DFT results

formula  space group  case  method  remark  result
B2 PdIn  -  -  DFT-LDA  -  D(E) averaged from about 0.4 eV below to about 0.4 eV above EF 0.353 states/eV per atom
VBiO3(100) surface  Pnma  t_film = 11.2 Å  DFT (PBEsol)  -  vacuum work function 3.68 eV
ordered Cd0.6Hg0.4Se0.4Te0.6(010) surface  Cm  t_film = 6.7 Å  HSE06 hybrid DFT  -  E_vac − E_VBM 5.73 eV
Ti2Cu3Si(10-10) surface  P6_3/mmc  t_film = 8.4 Å  r2SCAN meta-GGA  -  surface energy γ 2.04 J m-2
CoV  Pm-3m  Mn_{Co} defect, 1 of 16 replaced  PET-OMat-S (machine-learned potential)  -  substitution energy E_sub -0.28 eV
Ta2AgAl3(10-10) surface  P6_3/mmc  t_film = 4.5 Å  r2SCAN+SOC  -  D(E) averaged from about 0.2 eV below to about 0.2 eV above EF 0.853 states/eV per atom
catangasite (Ca3Ga3Si2TaO14)  -  N_{O} defect (next to 1 Ga and 1 Si), 1 of 28 replaced  HSE06 hybrid DFT  doubtful: it includes the strain energy of another functional's geometry  substitution energy E_sub 5.24 eV
ordered Mg0.75Zn0.25Se0.75Te0.25  Pm  -  HSE06 hybrid DFT  -  volume 27.2 Å³ per atom
La2CuNiRu2Ge4  C222  -  DFT (PBEsol)  -  D(E) averaged from about 0.4 eV below to about 0.4 eV above EF 0.709 states/eV per atom; VRH shear modulus G 52.15 GPa; polycrystalline Young's modulus (Hill) 136.5 GPa; ω_max(Γ) of the simulation cell 265.8 cm^-1; E_mix (ref. LaNiRuGe2 and LaCuRuGe2, both I-4m2) 0.366 meV atom⁻¹; Poisson's ratio from the Hill-averaged bulk and shear moduli 0.308
Hf2ZrN4  Cmcm  neutral Hf_{Zr} defect, 42-site supercell, all Δμ = 0 relative to the elemental phases  MACE-MPA-0+D3(BJ) (machine-learned potential)  -  formation enthalpy -0.27 eV
RbGaPH  P3m1  -  DFT-LDA  -  electron effective mass m* 0.13 mₑ
NiAs-type aluminum arsenide  -  -  r2SCAN meta-GGA  -  D(E) averaged from about 0.4 eV below to about 0.4 eV above EF 0.178 states/eV per atom